Crystal; Space group; System; Functional; Result
Mo2Si2C; #194; at the lattice parameters of Mo2Ga2C; rev-vdW-DF2; DOS within ~0.2 eV of E_F 0.651 states/eV per atom
CuAl3; #221; at the lattice parameters of TiAl3; DFT-PBEsol; "DOS within ~0.2 eV of E_F 0.364 states/eV per atom; avg. Fermi velocity v_F 12.14 10⁵ m/s; free-carrier plasma energy averaged over all directions 10.46 eV; direction-averaged ρλ 6.170 10⁻¹⁶ Ω m²"
ordered Hf0.5Ti1.5N; #38; -; DFT (LDA); DOS within ~0.2 eV of E_F 0.491 states/eV per atom
NbRu2Al; #225; -1.6% uniaxial deformation along [001]; r2SCAN+SOC; "DOS within ~0.2 eV of E_F 0.046 states/eV per atom; energy difference ΔE with respect to the unstrained lattice 4.360 meV/atom; uniaxial stress σ (positive in tension) -6.056 GPa"
Al; -; +1.12% [001]/[110] shear strain; DFT-HSE06; "DOS within ~0.2 eV of E_F 0.348 states/eV per atom; avg. Fermi velocity v_F 15.91 10⁵ m/s"
ScAuCu; #63; at the lattice parameters of ScNiCu; N12; DOS within ~0.2 eV of E_F 0.533 states/eV per atom
PdIn; #221; ε_biax = +2% in the (111) plane; DFT-HSE06; "DOS within ~0.2 eV of E_F 0.270 states/eV per atom; avg. Fermi velocity v_F 12.83 10⁵ m/s; energy difference ΔE with respect to the unstrained lattice 10.24 meV/atom; mean in-plane normal stress in the tension-positive convention 4.200 GPa"
Mg4RhCu; #123; -; DFT (LDA); DOS within ~0.2 eV of E_F 0.280 states/eV per atom
V6NbMo; #38; -; rSCAN; DOS within ~0.2 eV of E_F 1.497 states/eV per atom
Y6AlSn; #123; at the lattice parameters of Sc6AlSn; DFT (LDA); DOS within ~0.2 eV of E_F 0.986 states/eV per atom
La2PtCu; #38; ε_biax = -1.2% in the (100) plane; DFT-PBEsol; "DOS within ~0.2 eV of E_F 0.941 states/eV per atom; avg. Fermi velocity v_F 3.548 10⁵ m/s; energy difference ΔE with respect to the unstrained lattice 1.762 meV/atom; mean in-plane normal stress in the tension-positive convention -0.910 GPa"
TiNbMoCu; #216; +1% (001) biaxial strain, out-of-plane dimension fixed; AM05; "DOS within ~0.2 eV of E_F 1.006 states/eV per atom; avg. Fermi velocity v_F 3.361 10⁵ m/s; energy difference ΔE with respect to the unstrained lattice 3.230 meV/atom; mean in-plane normal stress in the tension-positive convention 3.740 GPa"
ordered Cs0.5Rb0.5VP2; #216; -; DFT-PBEsol; DOS within ~0.2 eV of E_F 0.492 states/eV per atom
In3BN2As2; Cm; on the lattice of Ga3BN2As2; DFT-r2SCAN; DOS within ~0.2 eV of E_F 0.080 states/eV per atom
CaAu2Al; #194; -; DFT-PBEsol; "DOS within ~0.2 eV of E_F 0.374 states/eV per atom; shear modulus (VRH average) 36.65 GPa; VRH Young's modulus 93.86 GPa; elastic modulus C11 153.4 GPa; elastic modulus C12 77.83 GPa; elastic modulus C13 44.12 GPa"
Ru3GeSi2; #123; -; DFT-PBEsol; "DOS within ~0.2 eV of E_F 0.143 states/eV per atom; shear modulus (VRH average) 104.9 GPa; VRH Young's modulus 277.7 GPa; elastic modulus C11 500.2 GPa; elastic modulus C12 142.3 GPa; elastic modulus C13 149.1 GPa"